First-principles data

formula  system  functional  remark  result
TaN(10-11) surface reaction Ta(NH)I3* → TaNI3* + H* (ε phase, N-terminated slab)  -  rev-vdW-DF2  this method puts whole depositions too far uphill; a pose with a barely broken bond is lower  reaction energy (each species adsorbed separately) -1.97 eV
CH3CH(CH3)OH* → CH3CH(CH2)OH* + H* on Pt(111)  -  rev-vdW-DF2  not checked against measurements  reaction energy (each species adsorbed separately) -0.10 eV
(100) silicon with a 2×1 dimer reconstruction and every dimer atom singly H-terminated  etch step H2O2(g) → H2O (near the surface, with no covalent bond to it) + O (on the site's neighbour Si and a further Si), with the surface's Si-Si and As-Si parted (the first reaction of H2O2 near the Si-Si back bond of (*Si)2(*SiH)SiH; doped with As; As in place of a subsurface Si, two bonds from the site), 1.18 nm² slab model  HSE06-D3(BJ)//r2SCAN+rVV10  not checked against measurements; a state is metallic, and so sensitive to the k-mesh; for very heavy doping, and the dopant's effect is uncertain by about 0.1 eV; its electronic state is in doubt  reaction energy (from the separated reactants to the product) -3.94 eV
the reaction SiCH3* → CH3* + Si* on Co/Si-terminated CoSi2(110)  -  optB88-vdW//rev-vdW-DF2  not checked against measurements  reaction energy (each species adsorbed separately) 0.50 eV
reaction RhF5* → RhF4* + F* on Si-terminated MnP-type RhSi(011) (axes b < a < c) precovered with 7.6 F per nm²  lateral cell area: 1.58 nm²  optB88-vdW//rev-vdW-DF2  this method puts whole depositions too far uphill; the surface itself rearranges; the layer rearranges into a higher form than its reference, and a lower one may exist; an adsorbed state may be short-lived; the search may have missed a lower arrangement of the layer  reaction energy (each species adsorbed separately) -3.38 eV
the reaction Si2H6* → 2 SiH3* on Ru(10-15) precovered with 5.9 Si per nm²  1.35 nm² cell  RPBE//rev-vdW-DF2  not checked against measurements; an adsorbate has partly split; an adsorbed state may be short-lived; it may split as it lands  reaction energy (each species adsorbed separately) -1.44 eV
reaction Ni(CH2CHCH2)(Cp)* → Ni(Cp)* + CH2CHCH2* on Al-terminated Ni2Al3(10-11)  -  r2SCAN+rVV10//rev-vdW-DF2  this method puts whole depositions too far uphill  reaction energy (each species adsorbed separately) -3.61 eV
reaction Al(acac)I2* → Al(acac)I* + I* on Al/Cu-terminated η2-CuAl(001) (axes b < c < a)  acac: acetylacetonate  r2SCAN+rVV10//rev-vdW-DF2  this method puts whole depositions too far uphill  reaction energy (each species adsorbed separately) -0.58 eV